Calculations on CoPtAl2 in P4/mmm (+1% biaxial strain in the (001) plane) with GGA-PBE yield a net magnetic moment μ of 0.18 μB/atom.

Calculations on NiFeO$_2$ in C2/m, No. 12 with revPBE yield a net magnetic moment μ of 0.00 μB/atom.

With PBE+U, we obtain for CoRhBO4 in Pnma a net magnetic moment μ of 0.00 μB/atom.

Calculations on VNbO$_4$ in Cmmm, No. 65 with DFT-LDA yield a net magnetic moment μ of 0.31 μB/atom.

Calculations on NiMo in P4/mmm, No. 123 with GGA-PBE yield a net magnetic moment μ of 0.04 μB/atom.

Calculations on CaEu in P4/mmm, No. 123 with GGA-PBEsol (remark: not the ground state) yield a net magnetic moment μ of 3.77 μB/atom.

Calculations on InNiK$_2$F$_7$ in Ima2, No. 46 with r²SCAN yield a net magnetic moment μ of 0.00 μB/atom.

Calculations on monoclinic WNiO$_4$ (ε_[001] = -2.4%, uniaxial) with HSE yield a net magnetic moment μ of 0.33 μB/atom.

With GGA-PBE, we obtain for L12 Pt$_3$Fe in Pm$\bar{3}$m, No. 221 (remark: not the ground state) a net magnetic moment μ of 1.08 μB/atom. Experimentally, Pt3Fe (disordered fcc, Fm-3m) has a saturation moment per atom of 1 μB (disordered by cold working, low temperature).

Calculations on SnCuO$_2$ in Imma, No. 74 with DFT-LDA yield a net magnetic moment μ of 0.00 μB/atom.

Calculations on Rb$_2$Sb$_2$Fe$_2$O$_7$ in P$\bar{3}$m1, No. 164 with PBE+U yield a net magnetic moment μ of 0.00 μB/atom.

Calculations on Ni$_6$CoMn in P4/mmm, No. 123 (ε_[001] = +1.5%, uniaxial) with GGA-PBE yield a net magnetic moment μ of 1.12 μB/atom.

With GGA-PBE, we obtain for fcc Fe (remark: not the ground state) a net magnetic moment μ of 1.02 μB/atom. When Fe (fcc, Fm-3m) is measured, the saturation moment per atom is 2.5 μB (film, metastable fcc, epitaxial, high-spin, lattice constant 3.65 A).

Calculations on ZrVS4 in P-6m2 (on the lattice of ZrMoS4) with PBE+D3(BJ) (remark: doubtful) yield a net magnetic moment μ of 0.14 μB/atom.

Calculations on PtFe$_3$ in P4/mmm, No. 123 (at the lattice parameters of Fe$_3$Co) with DFT-LDA yield a net magnetic moment μ of 1.85 μB/atom. As measured, unstrained PtFe3 (Cu3Au (L1_2) type, ordered, Pm-3m) has a saturation moment per atom of 2.2 μB (extrapolated to 0 K, magnetization).

Calculations on MoSe$_2$ in Pa$\bar{3}$, No. 205 (at the lattice parameters of RuSe$_2$) with GGA-PBEsol yield a net magnetic moment μ of 0.36 μB/atom.

With GGA-PBEsol, we obtain for TiCoPtCu in Pmmm (on the lattice of TiCoPtAl) a net magnetic moment μ of 0.00 μB/atom.

With GGA-PBEsol, we obtain for RuZrCa$_2$O$_6$ in I4/m, No. 87 (pressure: 1.5 GPa) a net magnetic moment μ of 0.20 μB/atom.

Calculations on FeW in Cmmm, No. 65 (ε_[001] = +1%, uniaxial) with GGA-PBEsol yield a net magnetic moment μ of 0.00 μB/atom.

With DFT-LDA, we obtain for cubic SrRuO3 in Pm-3m (remark: doubtful) a net magnetic moment μ of 0.23 μB/atom. Measurements on SrRuO3 (Pnma) find a saturation moment per atom of 0.32 μB.

With TPSS, we obtain for VTiO$_4$ in P2$_1$/c, No. 14 (under biaxial strain of -1% in the (001) plane) a net magnetic moment μ of 0.17 μB/atom.

With GGA-PBE, we obtain for Pt$_6$FeMn in P4/mmm, No. 123 a net magnetic moment μ of 1.10 μB/atom.

Calculations on MnNd$_2$O$_4$ in I4/mmm, No. 139 with GGA-PBE yield a net magnetic moment μ of 1.31 μB/atom.

Calculations on NiFe$_2$ in P$\bar{3}$m1, No. 164 with DFT-LDA yield a net magnetic moment μ of 2.00 μB/atom.

With DFT-LDA, we obtain for NiO in Fm$\bar{3}$m, No. 225 (+1.5% (001) biaxial strain, out-of-plane dimension fixed) (remark: not the ground state) a net magnetic moment μ of 0.23 μB/atom.

With GGA-PBEsol, we obtain for Ni$_2$PdCo in C2/m, No. 12 (uniaxial strain ∥ [100]: +2%, transverse dimensions constant) a net magnetic moment μ of 0.86 μB/atom.

Calculations on PtSmSi$_3$ in I4mm, No. 107 (under biaxial strain of -1% in the (001) plane) with GGA-PBE yield a net magnetic moment μ of 1.13 μB/atom.

With GGA-PBE, we obtain for VTaTe$_8$ in P422, No. 89 a net magnetic moment μ of 0.05 μB/atom.

Calculations on L21 Co$_2$ZnGe (at the lattice parameters of FeCo$_2$Ge) with GGA-PBE yield a net magnetic moment μ of 0.03 μB/atom.

With PBE+U, we obtain for RbVOF4 in Pnma a net magnetic moment μ of 0.00 μB/atom.

With revPBE, we obtain for MnCd$_2$O$_4$ in Fmmm, No. 69 (pressure: 5 GPa) a net magnetic moment μ of 0.00 μB/atom.

Calculations on NiPtCo$_6$ in P$\bar{6}$m2, No. 187 (ε_[11$\bar{2}$0] = -1%, uniaxial) with WC yield a net magnetic moment μ of 1.36 μB/atom.